Calculated properties

copper aluminum telluride (CuAlTe₂) (space group Pm, #6), 2D sheet, 3 layers thick by r2SCAN+D3(BJ)+SOC -> electron affinity χ 3.33 eV
In₄Au₄Ag₅Ni₃ (space group P4̄3m, #215) by r²SCAN (remark: doubtful: the cell and its end members may not have kept one structure) -> enthalpy of mixing ΔH_mix from the Fm3̄m end members Ni₂AuIn and Ag₂AuIn 53.16 meV per atom